{"formula": "GaTiO3I", "sg": "R-3", "xc": "r2SCAN with independent particles and G0W0's gap", "electronic permittivity by independent particles": 3.36}
{"formula": "InGa2Se3", "sg": "C2/m", "xc": "r2SCAN with independent particles and rev-vdW-DF2's gap", "electronic permittivity by independent particles": 9.10, "spread of the onset of absorption between polarisations [eV]": 0.96}
{"formula": "hexagonal LuN2Nb", "sg": "P63/mmc, hexagonal", "xc": "r2SCAN+rVV10 with independent particles and HSE06's gap", "electronic permittivity by independent particles": 16.23, "spread of the onset of absorption between polarisations [eV]": 1.04, "limiting solar efficiency of a film 500 nm thick [%]": 20.6, "absorption coefficient at 589 nm [per μm]": 23.72}
{"formula": "tetragonal BaLi2S2", "sg": "I4/mmm, tetragonal", "xc": "r2SCAN+rVV10 with independent particles and HSE06's gap", "electronic permittivity by independent particles": 4.61, "Abbe number": 18.0, "spread of the onset of absorption between polarisations [eV]": 0.54, "limiting solar efficiency of a film 500 nm thick [%]": 2.3, "absorption coefficient at 589 nm [per μm]": 0.00}
{"formula": "rhombohedral CdLi4P2", "sg": "R3m, rhombohedral", "xc": "r2SCAN+rVV10 with independent particles and r2SCAN+rVV10's gap", "electronic permittivity by independent particles": 8.27, "spread of the onset of absorption between polarisations [eV]": 0.09}
{"formula": "trigonal AlCaLiN2", "sg": "P3m1, trigonal", "xc": "an independent-particle absorption spectrum (r2SCAN, shifted to HSE06's gap)", "electronic permittivity by independent particles": 4.74, "long-wave birefringence by independent particles": 0.058, "long-wave refractive index by independent particles": 2.18, "Abbe number": 20.7, "spread of the onset of absorption between polarisations [eV]": 0.61, "computed height of the onset of absorption above the band gap [eV]": 0.30}
{"formula": "CaZn2P2", "sg": "P-3m1", "case": "gap: HSE06, wavelength: 589, thickness: 500", "xc": "r2SCAN with independent particles and HSE06's gap", "electronic permittivity by independent particles": 9.12}
{"formula": "orthorhombic MgS4Ta2", "sg": "Imm2, orthorhombic", "xc": "r2SCAN with independent particles and r2SCAN's gap", "electronic permittivity by independent particles": 11.73, "spread of the onset of absorption between polarisations [eV]": 0.13}